Calculated properties

formula & space group & case & theory & remark & result \\
\hline
InFeIr2 & P4/mmm & P4/mmm order with 33% unlike pairs & r2SCAN-L & - & magnetization M 0.93 μ_B/atom \\
Ti$_{10}$B$_5$CSi$_4$ & Pm, No. 6 & uniaxially strained by +1% along [100] & r2SCAN & - & maximum first-shell C–neighbour separation r$_{max}$ 2.237 Å; mean transverse strain ε$_{trans}$ -0.290 % \\
TiPd7 & Fm-3m & at 3 GPa & optPBE-vdW & - & bulk modulus K 184 GPa \\
Au$_2$InSb & Pm, No. 6 & - & r2SCAN & - & theoretical energy band gap 0.00 eV \\
SrSc2S3O & Cmc21 & +0.75% biaxial strain in the (001) plane & PET-OMat-S+D3(BJ) (machine-learned potential) & - & volume per atom 19.2 Å³ per atom \\
AsFCl2 & Cm, No. 8 & - & r2SCAN+D3(BJ) & doubtful: it relaxed to a cell whose proportions differ from the given one's by over 8% & volume per atom 25.6 Å³ per atom \\
Ti$_2$Nb$_2$CrN$_5$ & R$\bar{3}$m, No. 166 & 43% unlike-species pairs, R$\bar{3}$m ordering & PBEsol & - & DOS within ~0.4 eV of E$_F$ 0.435 states/eV per atom; near-E$_F$ spin polarization -0.69 %; highest spin magnetic moment among all atomic sites 2.065 μ_B; total energy with respect to the R$\bar{3}$m configuration with 29% unlike-atom pairs -3.213 meV per atom \\
Sr2CuSb2O8 & C2/m & on the lattice of Sr2CuP2O8 & rSCAN & - & highest spin magnetic moment among all atomic sites 0.628 μ_B \\